Computed values

Task: estimate the HSE06 result for the fluorine-on-oxygen substitutional defect in InGaZnO₄ (amorphous, low density, 5.53 g/cm³) (at an O site originally bonded to Ga at 1.86 Å, Zn at 1.94 Å, In at 2.32 Å, In at 2.40 Å) (remark: a learned potential made the glass; not checked against measurements; one site in one model).
Answer: Fermi level, counted upwards from the conduction band minimum, at which the ion takes two electrons and parts into a neutral O vacancy and a distant ion (charge +1) 0.39 eV

Task: estimate the HSE06 (relaxed in HSE06) result for one Cl atom replacing one O atom in amorphous In-Ga-Zn oxide (In:Ga:Zn atomic ratio 3:2:1) (at an O site originally bonded to Ga at 1.88 Å, Ga at 1.89 Å, In at 2.25 Å, In at 2.29 Å) (remark: a learned potential made the glass; not checked against measurements; one site in one model; includes a lasting rearrangement of the glass).
Answer: Fermi level, counted upwards from the conduction band minimum, at which the ion takes two electrons and parts into a neutral O vacancy and a distant ion (charge +1) 0.67 eV

Q: What does HSE06 (relaxed in HSE06) give for one Cl atom replacing one O atom in amorphous In-Ga-Zn oxide (In:Ga:Zn atomic ratio 2:1:2) (at an O site originally bonded to Zn at 1.98 Å, In at 2.08 Å, In at 2.09 Å) (remark: a learned potential made the glass; not checked against measurements; one site in one model)?
A: The Fermi level, counted upwards from the conduction band minimum, at which the ion takes two electrons and parts into a neutral O vacancy and a distant ion (charge +1) is 0.28 eV.

Q: What does r²SCAN give for one F atom replacing one O atom in amorphous In-Ga-Zn oxide (In:Ga:Zn atomic ratio 2:1:3) (at an O site originally bonded to Zn at 1.98 Å, Zn at 2.08 Å, In at 2.17 Å, In at 2.22 Å) (remark: a learned potential made the glass; not checked against measurements; one site in one model)?
A: The Fermi level, counted upwards from the conduction band minimum, at which the ion takes two electrons and parts into a neutral O vacancy and a distant ion (charge +1) is 1.22 eV.